Computed values

formula; space group; method; remark; result
Ag2Fe2TeSe3; C2; a study of an altermagnet's splitting in HSE06 (with r2SCAN's k-mesh correction); from a coarse k-mesh; mean altermagnetic spin-splitting energy calculated with the HSE06 hybrid functional 0.096 eV
NbNiB; Pnma; DFT (r2SCAN); -; "shear modulus of elasticity 170.9 GPa; modulus of elasticity 424 GPa"
Ta3Cr3BeP2; P-62m; DFT (r2SCAN); -; "maximum local magnetic moment 0.67 Bohr magnetons; μ0M 0.16 T; modulus of the electron spin polarization P(EF) 52 %; energy gain of the FM state over the most stable alternative spin configuration 5 meV per magnetic atom"
CaMn2Sb2; I41md; DFT (r2SCAN); -; mean atomic volume 26 A^3/atom